First-principles data

Formula  Symmetry  Method  Result
Cs2AlPu3O12 (cesium aluminum plutonium oxide)  R-3m  r2SCAN shifted to the HSE06 gap  refractive index at long wavelengths 2.17; electronic permittivity 4.73; refractive index at 589 nm 2.35; birefringence at long wavelengths 0.161; birefringence at 589 nm 0.317; onset of direct absorption at 1 per μm 2.62 eV
KPbSb  P63mc  r2SCAN+rVV10 shifted to the HSE06 gap  refractive index at long wavelengths 3.48; electronic permittivity 12.1; refractive index at 589 nm 4.30; birefringence at long wavelengths 0.570; birefringence at 589 nm 1.942; onset of direct absorption at 1 per μm 0.83 eV
Sr8Fe2Ru2O13  C2/m  r2SCAN+U shifted to the HSE06 gap  refractive index at long wavelengths 2.24; electronic permittivity 5.03; refractive index at 589 nm 2.45; birefringence at long wavelengths 0.248; birefringence at 589 nm 0.391; onset of direct absorption at 1 per μm 2.71 eV
C12H14CdI2N2  C2/c  r2SCAN+rVV10 shifted to the HSE06 gap  refractive index at long wavelengths 1.84; electronic permittivity 3.40; refractive index at 589 nm 1.90; birefringence at long wavelengths 0.162; birefringence at 589 nm 0.181; Abbe number 22
Rb3(B12H12)I  R-3m  r2SCAN shifted to the HSE06 gap  refractive index at long wavelengths 1.77; electronic permittivity 3.14; refractive index at 589 nm 1.80; birefringence at long wavelengths 0.007; birefringence at 589 nm 0.008; Abbe number 39
Rb2VSe3 (rubidium vanadium selenide)  C2/m  r2SCAN+rVV10 shifted to the HSE06 gap  refractive index at long wavelengths 2.13; electronic permittivity 4.53; refractive index at 589 nm 2.29; birefringence at long wavelengths 0.265; birefringence at 589 nm 0.392; onset of direct absorption at 1 per μm 2.40 eV
K3YNp2Te6 (potassium yttrium neptunium telluride)  C2/m  r2SCAN+rVV10 shifted to the HSE06 gap  refractive index at long wavelengths 2.51; electronic permittivity 6.32; refractive index at 589 nm 3.10; birefringence at long wavelengths 0.303; birefringence at 589 nm 1.012; onset of direct absorption at 1 per μm 1.96 eV
Cs3VO2(SO4)2  P2/c  r2SCAN shifted to the HSE06 gap  refractive index at long wavelengths 1.61; electronic permittivity 2.59; refractive index at 589 nm 1.63; birefringence at long wavelengths 0.036; birefringence at 589 nm 0.039; Abbe number 47
CsZnGaBr4 (cesium zinc gallium bromide)  P2_1/m  r2SCAN+rVV10 shifted to the HSE06 gap  refractive index at long wavelengths 1.94; electronic permittivity 3.77; refractive index at 589 nm 2.00; birefringence at long wavelengths 0.055; birefringence at 589 nm 0.067; Abbe number 20
LaNiIrO6 (lanthanum nickel iridium oxide)  P312  r2SCAN+U shifted to the HSE06 gap  refractive index at long wavelengths 2.76; electronic permittivity 7.61; refractive index at 589 nm 3.05; birefringence at long wavelengths 0.389; birefringence at 589 nm 0.657; onset of direct absorption at 1 per μm 1.73 eV
BiInO3 (bismuth indium oxide)  R3c  r2SCAN shifted to the HSE06 gap + spin-orbit coupling  refractive index at long wavelengths 2.29; electronic permittivity 5.27; refractive index at 589 nm 2.40; birefringence at long wavelengths 0.066; birefringence at 589 nm 0.089; Abbe number 16
BaPt4As6 (barium platinum arsenide)  C2/c  r2SCAN shifted to the HSE06 gap  refractive index at long wavelengths 4.33; electronic permittivity 18.8; refractive index at 589 nm 5.05; birefringence at long wavelengths 0.094; birefringence at 589 nm 0.581; onset of direct absorption at 1 per μm 0.87 eV